NH3* + I* → NH2* + HI* on Ru(0001)
functional: harmonic transition-state theory on r2SCAN+rVV10//rev-vdW-DF2
remark: the same calculation in rev-vdW-DF2 missed its lab check on barriers; only an estimate, as no saddle converged
log10 of the forward rate constant in s⁻¹ (200 °C, per site at unit coverages): -10.9
log10 of the forward rate constant in s⁻¹ (300 °C, per site at unit coverages): -7.0
log10 of the forward rate constant in s⁻¹ (400 °C, per site at unit coverages): -4.2
log10 of the backward rate constant in s⁻¹ (300 °C, per site at unit coverages): 12.7

MoI2(ads) → MoI(ads) + I(ads) on the Mo(110) surface
functional: harmonic transition-state theory on r2SCAN+rVV10//rev-vdW-DF2
remark: the same calculation in rev-vdW-DF2 missed its lab check on barriers; a bond is so stretched that an adsorbate may be little more than its pieces
log10 of the forward rate constant in s⁻¹ (200 °C): 7.7
log10 of the forward rate constant in s⁻¹ (300 °C): 8.4
log10 of the forward rate constant in s⁻¹ (400 °C): 9.0

SiH* → H* + Si* on CO-precovered Rh(111) (7.9 CO/nm²), slab area 1.01 × 10⁻¹⁴ cm² per cell
functional: harmonic transition-state theory on RPBE//rev-vdW-DF2
remark: the barrier may be too high, as the path starts above the reactants' lowest state
log10 of the forward rate constant in s⁻¹ (200 °C): 6.6
log10 of the forward rate constant in s⁻¹ (300 °C): 7.8
log10 of the forward rate constant in s⁻¹ (400 °C): 8.6
log10 of the backward rate constant in s⁻¹ (300 °C, per site at unit coverages): 9.7

the reaction (MeCp)* → cyclo[C(CH2)CHCHCHCH]* + H* on Ir(111)
functional: harmonic transition-state theory on rev-vdW-DF2
remark: this method missed its lab check on barriers
log10 of the forward rate constant in s⁻¹ (200 °C): 9.1
log10 of the forward rate constant in s⁻¹ (300 °C): 9.9
log10 of the forward rate constant in s⁻¹ (400 °C): 10.4
log10 of the backward rate constant in s⁻¹ (300 °C, per site at unit coverages): 4.6